At the r2SCAN with spin–orbit coupling level, MgIn [#123] (remark: not checked against measurements) shows a specific Sharvin conductance, (001) plane of 0.838 ×10¹⁵ S/m², a specific Sharvin conductance, (100) plane of 0.888 ×10¹⁵ S/m², a specific Sharvin conductance, (110) plane of 0.973 ×10¹⁵ S/m², a specific Sharvin conductance, (101) plane of 0.878 ×10¹⁵ S/m², a specific Sharvin conductance, (111) plane of 0.963 ×10¹⁵ S/m² and an average Sharvin conductance per unit area over all plane orientations of 0.914 ×10¹⁵ S/m².
According to LAK, Chevrel-phase YMo6S8 (r2SCAN lattice parameters and atomic positions) has a specific Sharvin conductance, (0001) plane of 0.247 ×10¹⁵ S/m², a specific Sharvin conductance, (10-10) plane of 0.0933 ×10¹⁵ S/m², a specific Sharvin conductance, (11-20) plane of 0.0931 ×10¹⁵ S/m² and a specific Sharvin conductance, (10-11) plane of 0.162 ×10¹⁵ S/m².
According to r2SCAN with spin–orbit coupling, CaNiGa2 [#63] (at the r2SCAN equilibrium geometry, lattice constants ordered a < c < b) has a specific Sharvin conductance, (001) plane of 0.673 ×10¹⁵ S/m², a specific Sharvin conductance, (100) plane of 0.610 ×10¹⁵ S/m², a specific Sharvin conductance, (010) plane of 0.416 ×10¹⁵ S/m², a specific Sharvin conductance, (110) plane of 0.596 ×10¹⁵ S/m², a specific Sharvin conductance, (101) plane of 0.626 ×10¹⁵ S/m² and a specific Sharvin conductance, (011) plane of 0.629 ×10¹⁵ S/m².
At the HSE06 level, B2 YMg (r2SCAN lattice parameters and atomic positions) shows a specific Sharvin conductance, (001) plane of 0.595 ×10¹⁵ S/m², a specific Sharvin conductance, (110) plane of 0.633 ×10¹⁵ S/m² and a specific Sharvin conductance, (111) plane of 0.604 ×10¹⁵ S/m².
At the TASK level, LiAg2Al [#225] (remark: not checked against measurements) shows a specific Sharvin conductance, (001) plane of 0.847 ×10¹⁵ S/m², a specific Sharvin conductance, (110) plane of 0.840 ×10¹⁵ S/m², a specific Sharvin conductance, (111) plane of 0.870 ×10¹⁵ S/m² and an average Sharvin conductance per unit area over all plane orientations of 0.853 ×10¹⁵ S/m².
At the r2SCAN with spin–orbit coupling level, rock salt lanthanum monobismuthide (r2SCAN lattice parameters and atomic positions) (remark: without dispersion, so weakly bound layers or chains may lie too far apart) shows a specific Sharvin conductance, (001) plane of 0.0723 ×10¹⁵ S/m², a specific Sharvin conductance, (110) plane of 0.0741 ×10¹⁵ S/m² and a specific Sharvin conductance, (111) plane of 0.0761 ×10¹⁵ S/m².
According to r2SCAN with spin–orbit coupling, RbAu3Ga2 [#62] (r2SCAN-optimized geometry with lattice parameters b < c < a) has a specific Sharvin conductance, (111) plane of 0.257 ×10¹⁵ S/m².
At the HSE06 level, face-centered cubic metallic lead (remark: not checked against measurements; the lattice has imaginary phonons at 295 K in one or more functionals) shows a specific Sharvin conductance, (001) plane of 0.966 ×10¹⁵ S/m², a specific Sharvin conductance, (110) plane of 0.874 ×10¹⁵ S/m², a specific Sharvin conductance, (111) plane of 0.923 ×10¹⁵ S/m² and an average Sharvin conductance per unit area over all plane orientations of 0.921 ×10¹⁵ S/m².